Compound; Space group; Case; Method; Remark; Result
4H-carborundum; -; pair made of the C self-interstitial and an interstitial H atom, 4H polytype, charge -1, C1 symmetry, local vibrational mode: the 6th highest of 7 found about its light atoms, mostly of atoms other than the defect's H and C, in a phonon gap; DFT (r2SCAN); "its lab check passed, but had no case like this; further local modes may be missing"; "harmonic vibrational wavenumber 697 cm-1; harmonic vibrational wavenumber after ¹²C → ¹³C isotopic substitution of the defect's C 696 cm-1; harmonic wavenumber (¹³C in place of ¹²C at a nearby C) 691 cm-1"
Hf0.5Zr0.5O2:Sr (3.12 cat%) in the monoclinic P21/c phase with compensating V_O on 1.56% of sites; -; in-plane cell vectors of the polar phase's (001) plane scaled by -1% biaxial strain, own orientation of lowest energy, one special quasi-random Zr16Hf15SrO63 cell; HSE06 on r²SCAN+rVV10 geometries; not checked against measurements; calculated energy band gap (counting any defect levels) 5.38 eV
diamond cubic elemental silicon; Fd-3m; pair made of an interstitial C atom and an interstitial O atom, charge +1, spin 1/2, about Cs symmetry, nucleus: Si with 4 Si at 2.32 to 2.36 Å, 3.42 Å from the atom with the most spin, mean of 2 alike; r²SCAN on HSE06 geometries; "sensitive to the k-mesh; rough, as it's sensitive to the k-mesh; the isotropic part lacks core polarization"; "²⁹Si isotropic hyperfine coupling constant -28.2 MHz; silicon-29 dipolar hyperfine coupling constant (A∥ − A_iso)/2 -5.41 MHz"
gaseous SeH(tBu)⁺; -; doublet, cation of: (tert-butyl)hydridoselenium; ωB97X-D3(BJ); -; "Hirshfeld atomic charge of Se 0.54 e; Hirshfeld charge of the monatomic H ligand on the Se center 0.11 e; total Hirshfeld charge of the C(CH₃)₃ moiety 0.35 e; spin population (Hirshfeld) of the selenium atom 0.89; Hirshfeld spin density on the terminal H of the central Se atom 0.02; Hirshfeld spin population on the tert-butyl ligand 0.09"